First-principles data

[r²SCAN, for the best-conducting or the mean polarisation] Rb₃Cd₄ [Cmcm]: first plasmon energy Ep (best-conducting or mean polarisation) = 6.28 eV